{"formula": "Hf0.5Zr0.5O2/SiO2 bilayer on (001) silicon", "case": "Si dangling bond (backed by three Si) (charge 0; spin moment 1 μB; 0.6 Å into the Si from the Si/SiO2 interface at the channel's upper face; nearest its centre are Si at 0.0 Å, Si at 2.3 Å and Si at 2.4 Å) in a stack", "xc": "PBEsol on HSE06 geometries", "remark": "atoms' shifts narrowly missed their lab check; one small model of the interface", "defect-induced initial-state Si 2p CLS of a single atom at 3.7 Å from the centre of the defect [eV]": 0.01, "defect-induced initial-state Si 2p CLS of a single atom at 3.8 Å from the centre of the defect [eV]": 0.01, "defect-induced initial-state Si 2p CLS of a single atom at 3.9 Å from the centre of the defect [eV]": 0.02, "defect-induced initial-state O 1s CLS of a single atom at 4.0 Å from the centre of the defect [eV]": 0.01, "defect-induced initial-state Si 2p binding-energy shift averaged over 4 atoms 4.1 Å from the defect center [eV]": 0.01, "defect-induced initial-state O 1s CLS of a single atom at 4.2 Å from the centre of the defect [eV]": 0.01}
{"formula": "SiO2 on the polar faces of 4H-SiC", "case": "Si vacancy (charge -3; spin moment 1 μB; 3.8 Å into the 4H-SiC from the interface at the C face (000-1) of 4H-SiC; nearest its centre are C at 2.0 Å, C at 2.1 Å and C at 2.1 Å) in a stack", "xc": "PBEsol on HSE06 geometries", "remark": "atoms' shifts narrowly missed their lab check; one small model of the interface", "initial-state ΔBE(Si 2p) due to the defect (single atom, highest ΔBE of 3 site types 3.0 Å from defect center) [eV]": -1.42, "defect-induced chemical shift of the silicon 2p binding energy (initial state, one atom, 3rd highest value among 3 environments at 3.1 Å from the defect centre) [eV]": -1.50, "defect-induced Si 2p core-level binding energy shift (initial-state approximation, single atom at 3.1 Å from the defect centre, 2nd highest in value of 3 groups there) [eV]": -1.36, "initial-state Si 2p binding-energy shift caused by the defect (mean over 2 atoms 3.1 Å from the defect's centre, the highest in value of 3 sorts there) [eV]": -1.27, "defect-induced initial-state Si 2p CLS of a single atom at 3.2 Å from the centre of the defect [eV]": -1.67, "defect-induced initial-state C 1s CLS of a single atom at 3.6 Å from the centre of the defect [eV]": -1.18}
{"formula": "ZrO2/SiO2 bilayer on (001) silicon", "case": "Si dangling bond (backed by two Si and one O) (charge +1; 1.0 Å into the Si from the Si/SiO2 interface at the channel's lower face; nearest its centre are Si at 0.0 Å, O at 1.6 Å and Si at 2.3 Å) in a stack", "xc": "PBEsol on HSE06 geometries", "remark": "atoms' shifts narrowly missed their lab check; one small model of the interface", "defect-induced initial-state Si 2p CLS of a single atom at 3.7 Å from the centre of the defect [eV]": 0.29, "defect-induced initial-state Si 2p binding-energy shift averaged over 2 atoms 3.8 Å from the defect center [eV]": 0.29, "defect-induced initial-state Si 2p CLS of a single atom at 3.9 Å from the centre of the defect [eV]": 0.29, "defect-induced Si 2p core-level binding energy shift (initial-state approximation, single atom at 4.0 Å from the defect centre, lower-valued of 2 groups there) [eV]": 0.26, "defect-induced Si 2p BE shift without final-state effects (one atom 4.0 Å from the defect center, higher signed value of the 2 site types there) [eV]": 0.34, "defect-induced initial-state O 1s CLS of a single atom at 4.1 Å from the centre of the defect [eV]": 0.24}
{"formula": "Si3N4 film on the Si(001) substrate", "case": "N vacancy (charge 0; spin moment 1 μB; 4.3 Å into the amorphous Si3N4 from the interface; nearest its centre are Si at 1.6 Å, Si at 1.7 Å and Si at 2.0 Å) in a stack", "xc": "PBEsol on HSE06 geometries", "remark": "atoms' shifts narrowly missed their lab check; one small model of the interface", "defect-induced initial-state Si 2p CLS of a single atom at 1.6 Å from the centre of the defect [eV]": 0.09, "defect-induced initial-state Si 2p CLS of a single atom at 1.7 Å from the centre of the defect [eV]": 0.16, "defect-induced initial-state Si 2p CLS of a single atom at 2.0 Å from the centre of the defect [eV]": -0.44, "defect-induced initial-state N 1s binding-energy shift averaged over 2 atoms 2.7 Å from the defect center [eV]": 0.21, "defect-induced initial-state N 1s binding-energy shift averaged over 2 atoms 2.8 Å from the defect center [eV]": 0.19, "defect-induced N 1s core-level binding energy shift (initial-state approximation, single atom at 2.9 Å from the defect centre, lower-valued of 2 groups there) [eV]": 0.10}
{"formula": "HfO2/SiO2 bilayer on (110) silicon", "case": "interstitial H (charge +1; 0.2 Å into the amorphous SiO2 from the SiO2/HfO2 interface nearest the channel's lower face; nearest its centre are H at 0.0 Å, O at 1.0 Å and O at 1.8 Å) in a stack", "xc": "PBEsol on HSE06 geometries", "remark": "atoms' shifts narrowly missed their lab check; one small model of the interface", "defect-induced initial-state Si 2p CLS of a single atom at 2.7 Å from the centre of the defect [eV]": 0.31, "defect-induced initial-state O 1s CLS of a single atom at 2.7 Å from the centre of the defect [eV]": 0.20, "defect-induced initial-state Hf 4f CLS of a single atom at 3.1 Å from the centre of the defect [eV]": 0.09, "defect-induced initial-state O 1s CLS of a single atom at 3.1 Å from the centre of the defect [eV]": 0.36, "defect-induced initial-state O 1s CLS of a single atom at 3.2 Å from the centre of the defect [eV]": -0.04, "defect-induced initial-state O 1s CLS of a single atom at 3.3 Å from the centre of the defect [eV]": 0.23}
{"formula": "SiO2 film on the Si(001) substrate", "case": "Si dangling bond (backed by two Si and one O) with P in place of the Si (charge 0; 1.1 Å into the Si from the interface; nearest its centre are P at 0.0 Å, O at 1.6 Å and Si at 2.3 Å) in a stack", "xc": "PBEsol on HSE06 geometries", "remark": "atoms' shifts narrowly missed their lab check; one small model of the interface", "defect-induced Si 2p core-level binding energy shift (initial-state approximation, mean of 3 atoms at 3.8 Å from the defect centre, higher-valued of 2 groups there) [eV]": 0.03, "defect-induced initial-state O 1s CLS of a single atom at 3.9 Å from the centre of the defect [eV]": -0.01, "defect-induced initial-state O 1s CLS of a single atom at 4.1 Å from the centre of the defect [eV]": 0.05, "defect-induced initial-state O 1s binding-energy shift averaged over 2 atoms 4.3 Å from the defect center [eV]": -0.01, "defect-induced initial-state Si 2p CLS of a single atom at 4.4 Å from the centre of the defect [eV]": 0.02}
{"formula": "SiO2/strained-Si0.75Ge0.25(001) (in-plane lattice constant of Si)", "case": "Ge vacancy (charge -1; spin moment 1 μB; 7.7 Å into the Si0.75Ge0.25 from the interface; nearest its centre are Si at 1.6 Å, Ge at 2.0 Å and Si at 2.0 Å) in a stack", "xc": "PBEsol on HSE06 geometries", "remark": "atoms' shifts narrowly missed their lab check; one small model of the interface; the alloy is an ordered stand-in", "defect-induced initial-state Si 2p CLS of a single atom at 3.7 Å from the centre of the defect [eV]": -0.18, "defect-induced initial-state Si 2p binding-energy shift averaged over 2 atoms 3.8 Å from the defect center (lower-valued of 2 site types at that distance) [eV]": -0.43, "defect-induced Si 2p BE shift without final-state effects (one atom 3.8 Å from the defect center, higher signed value of the 2 site types there) [eV]": -0.28, "defect-induced chemical shift of the silicon 2p binding energy (initial state, one atom, 3rd highest value among 3 environments at 3.9 Å from the defect centre) [eV]": -0.41, "mean defect-induced initial-state ΔE_B(Si 2p) over 2 atoms 3.9 Å from the defect's centre (2nd highest of 3 groups there) [eV]": -0.33, "initial-state ΔBE(Si 2p) due to the defect (single atom, highest ΔBE of 3 site types 3.9 Å from defect center) [eV]": -0.20}
{"formula": "Si3N4 capped with SiO2", "case": "N vacancy with added Cl (charge +2; 1.9 Å into the amorphous SiO2 from the interface; nearest its centre are Cl at 0.0 Å, Si at 2.1 Å and Si at 2.2 Å) in a stack", "xc": "PBEsol on HSE06 geometries", "remark": "atoms' shifts narrowly missed their lab check; one small model of the interface; atoms move off their sites", "defect-induced initial-state Si 2p CLS of a single atom at 3.4 Å from the centre of the defect [eV]": 1.33, "defect-induced initial-state O 1s CLS of a single atom at 3.4 Å from the centre of the defect [eV]": 0.99, "defect-induced initial-state Si 2p CLS of a single atom at 3.5 Å from the centre of the defect [eV]": 1.14, "defect-induced initial-state Si 2p CLS of a single atom at 3.6 Å from the centre of the defect [eV]": 1.46}